crystal  space group  system  theory  remark  result
indium thallium bromide InTlBr6  R-3, rhombohedral  -  GGA-PBEsol  -  volume 29.8 Å³/atom
magnesium titanium oxide Mg6TiO8  Fm-3m, cubic  -  GGA-PBEsol  -  calculated smallest direct gap 3.720 eV
ordered Cd0.25Mg0.75Te  Pmm2, orthorhombic  -  HSE  -  lattice constant a 4.590 Å; lattice constant b 9.170 Å; lattice constant c 6.481 Å; density 4.236 g/cm³; mean distance to the nearest neighbour 2.801 Å
yttrium copper oxide Y3CuO  P4/mbm, tetragonal  -  DFT-LDA  -  elastic constant C33 175.5 GPa; elastic constant C44 45.59 GPa; Poisson's ratio (Hill average) 0.279; longitudinal speed of sound in a polycrystal 5.195 km/s; transverse speed of sound in a polycrystal 2.878 km/s; elastic Debye temperature 357.4 K
Sc5Co4Pb  P4/mmm  -  r²SCAN  -  density of states within about 0.2 eV of the Fermi level 0.405 states/eV per atom; spin polarisation near the Fermi level 20.70 %; largest spin moment on one atom 1.236 μB
tantalum tungsten germanide Ta2WGe2  P4/mbm, tetragonal  -  HSE  -  formation energy -0.16 eV/atom
nickel aluminum germanide Ni7AlGe2  I4/mmm, tetragonal  -  GGA-PBEsol  -  formation energy -0.30 eV/atom
Sc2Ge2O7  P43212  -  r²SCAN  without LO-TO splitting  highest zone-center phonon 935 cm-1
Pb5SnS5Se  Pm  +2% uniaxial strain along [100], other dimensions held  HSE  -  calculated smallest direct gap 1.019 eV
Ba6SbP5  P31m, trigonal  -  GAM  -  formation energy -0.66 eV/atom
Au-Ag-Cd compound Au4Ag2Cd3  C2/m, monoclinic  -  GGA-PBEsol  -  density 13.77 g/cm³; mean distance to the nearest neighbour 2.816 Å; lattice constant a 9.517 Å; lattice constant b 2.908 Å; lattice constant c 11.96 Å; β of the conventional cell 102.4 °
CuAuBi2Te6  Cm  +2.4% uniaxial strain along [001], other dimensions held  HISS+SOC  doubtful: the gap is so narrow that the bands may be crossed or inverted  calculated band gap 0.13 eV
lanthanum nickel aluminum silicide La2Ni4AlSi3  P-4m2, tetragonal  -  r²SCAN  -  formation energy -0.75 eV/atom
TaRuCo2  I4/mmm  -  HSE  -  calculated band gap 0.00 eV
Mn2Fe3Pt2Ni  Pmm2  at 9 GPa  GGA-PBEsol  not the ground state; doubtful: it relaxed to a cell whose proportions differ from the given one's by over 8%  volume 11.5 Å³/atom
Ru-Co-Ni compound RuCoNi2  Imm2, orthorhombic  -0.75% uniaxial strain along [001]  GGA-PBEsol  -  magnetic moment 0.76 μB/atom
In3AsS3  P21/m, monoclinic  -  PET-MAD-S 1.6 (machine-learned potential)  -  bulk modulus 56 GPa
indium tungsten oxide In2WO6  C2/m, monoclinic  -  HSE  -  calculated band gap 3.05 eV
Sr5Ga5Pb  P-6m2  -  PET-MAD-S 1.6 (machine-learned potential)  -  formation energy -0.59 eV/atom
ordered Ge0.75Si0.25  Pmma, orthorhombic  -  r²SCAN  -  lattice constant a 3.969 Å; lattice constant b 3.969 Å; lattice constant c 11.20 Å; density 4.631 g/cm³; mean distance to the nearest neighbour 2.418 Å
Sn4H8N2S2  C2/c  -  HSE  -  calculated band gap 2.52 eV
V-Re compound V4Re3  R-3m, rhombohedral  -  r²SCAN  -  density of states within about 0.2 eV of the Fermi level 0.439 states/eV per atom
Sc3SbIn2F14  Imm2  at 10 GPa  r²SCAN  -  longest distance from F to its first shell of neighbours 2.490 Å; change in volume -10.02 %
Au-Sn-Bi compound AuSnBi  I4mm, tetragonal  -  PET-OMat-S (machine-learned potential)  doubtful: it includes the strain energy of another functional's geometry  formation energy 0.01 eV/atom